## lanthanum titanium aluminum carbide (LaTi₂AlC) (P4/mmm)
r2SCAN results
remark: doubtful: the cell and its end members may not have kept one structure
energy of mixing from Ti3AlC and La3AlC in the Pm-3m structure: 378.5 meV/atom

## BaCaAuP (F-43m)
PET-OMAD-S (machine-learned potential) results
energy of formation: -0.83 eV per atom

## BeZnCdTe3 (Cc)
BLYP results
remark: doubtful: it includes the strain energy of another functional's geometry
energy of formation: -0.47 eV per atom

## ZnSiSb₂ (I4̄2d)
PBEsol results
elastic constant C33: 85.30 GPa
elastic constant C44: 41.51 GPa
highest zone-centre vibration of the computed cell: 337.3 cm⁻¹
Poisson's ratio (Hill average): 0.262
longitudinal speed of sound in a polycrystal: 4.387 km/s
transverse speed of sound in a polycrystal: 2.492 km/s

## KLi2PS4 (I-42m)
PBEsol results
volume: 20.8 Å³ per atom

## Ca₃AsIBr₂ (P4/mmm)
PBEsol results
energy of formation: -1.78 eV per atom

## NbPt intermetallic (P4/mmm)
r2SCAN results
lattice constant a: 2.804 Å
lattice constant c: 4.108 Å
density: 14.80 g/cm³
mean distance to the nearest neighbour: 2.804 Å

## lithium cadmium antimonide (LiCdSb) (P6₃mc)
r2SCAN0 results
theoretical band gap: 1.57 eV